rhombohedral TaNS in R-3m; r2SCAN+rVV10; mean Ta Bader volume: 10.2 Å3; mean N Bader volume: 11.0 Å3; mean S Bader volume: 25.2 Å3
tetragonal Au2AgSc3 in P4/mmm; r²SCAN; mean Sc Bader volume: 11.3 Å3; mean Ag Bader volume: 26.8 Å3; mean Au Bader volume: 28.2 Å3
orthorhombic CuRh2Ca2 in Immm; r²SCAN; mean Ca Bader volume: 14.0 Å3; mean Rh Bader volume: 25.9 Å3; mean Cu Bader volume: 19.3 Å3
tetragonal AgCuY2 in P4/mmm; r²SCAN; mean Y Bader volume: 17.0 Å3; mean Cu Bader volume: 25.7 Å3; mean Ag Bader volume: 29.5 Å3
Sr4YTe5 in I4/m; r2SCAN+rVV10; mean Sr Bader volume: 20.3 Å3; mean Y Bader volume: 18.2 Å3; mean Te Bader volume: 49.8 Å3
orthorhombic perovskite strontium plumbate; r²SCAN; mean Sr Bader volume: 16.6 Å3; mean Pb Bader volume: 13.7 Å3; mean O Bader volume: 14.5 Å3
rhombohedral TlKB2Cl8 in R-3; r2SCAN+rVV10; mean K Bader volume: 22.2 Å3; mean Tl Bader volume: 29.8 Å3; mean B Bader volume: 2.5 Å3; mean Cl Bader volume: 30.3 Å3
K2HgF6 in P-3m1; r²SCAN; mean K Bader volume: 18.6 Å3; mean Hg Bader volume: 14.0 Å3; mean F Bader volume: 14.7 Å3
Zr5Ir in C2/m; r²SCAN; mean Zr Bader volume: 20.0 Å3; mean Ir Bader volume: 27.3 Å3
trigonal KRbSeO3 in P-3m1; r²SCAN; mean Rb Bader volume: 26.6 Å3; mean K Bader volume: 19.1 Å3; mean Se Bader volume: 19.4 Å3; mean O Bader volume: 17.9 Å3
pyrite-type palladium diarsenide; r²SCAN; mean Pd Bader volume: 17.0 Å3; mean As Bader volume: 18.9 Å3
monoclinic ZnRuLa2 in P2_1/m; r²SCAN; mean La Bader volume: 25.2 Å3; mean Ru Bader volume: 27.3 Å3; mean Zn Bader volume: 23.8 Å3
tetragonal TlIO4 (thallium periodate) in I4_1/a; r²SCAN; mean Tl Bader volume: 28.6 Å3; mean I Bader volume: 12.2 Å3; mean O Bader volume: 17.4 Å3
monoclinic C7H13Cl3HgN2 in Cc; r2SCAN+rVV10; mean N Bader volume: 11.2 Å3; mean H Bader volume: 6.4 Å3; mean Hg Bader volume: 23.2 Å3; mean C Bader volume: 9.4 Å3; mean Cl Bader volume: 32.0 Å3
hexagonal Hf2AsN in P6_3/mmc; r²SCAN; mean Hf Bader volume: 12.7 Å3; mean As Bader volume: 22.6 Å3; mean N Bader volume: 12.9 Å3
orthorhombic Cs2CuC2O6 in Fdd2; r2SCAN+U; mean Cs Bader volume: 36.2 Å3; mean Cu Bader volume: 12.3 Å3; mean C Bader volume: 3.3 Å3; mean O Bader volume: 15.9 Å3
tetragonal Al2Rh4TiSc in P4/mmm; r²SCAN; mean Sc Bader volume: 9.2 Å3; mean Ti Bader volume: 8.9 Å3; mean Rh Bader volume: 20.8 Å3; mean Al Bader volume: 6.8 Å3
LaFe2Co2B in Cmm2; r²SCAN; mean La Bader volume: 19.4 Å3; mean Fe Bader volume: 13.5 Å3; mean Co Bader volume: 13.1 Å3; mean B Bader volume: 9.3 Å3
La3Ru2Sn2 in Immm; r²SCAN; mean La Bader volume: 25.1 Å3; mean Ru Bader volume: 24.9 Å3; mean Sn Bader volume: 34.8 Å3
LiPbSb in P4/nmm; r2SCAN+rVV10; mean Li Bader volume: 3.9 Å3; mean Pb Bader volume: 30.8 Å3; mean Sb Bader volume: 41.8 Å3
tetragonal VTlK2Te4 in I-42m; r2SCAN+rVV10; mean K Bader volume: 22.6 Å3; mean Tl Bader volume: 33.0 Å3; mean V Bader volume: 12.8 Å3; mean Te Bader volume: 47.9 Å3
Ag2BiAlS4 in Pmn21; r²SCAN; mean Ag Bader volume: 22.1 Å3; mean Bi Bader volume: 26.1 Å3; mean Al Bader volume: 5.3 Å3; mean S Bader volume: 28.9 Å3
KAu(NO3)4 in P21/c; r²SCAN; mean K Bader volume: 20.6 Å3; mean Au Bader volume: 17.6 Å3; mean N Bader volume: 5.9 Å3; mean O Bader volume: 15.6 Å3
orthorhombic PtNiCuS4 in Imma; r²SCAN; mean Cu Bader volume: 13.9 Å3; mean Ni Bader volume: 9.6 Å3; mean Pt Bader volume: 15.4 Å3; mean S Bader volume: 19.5 Å3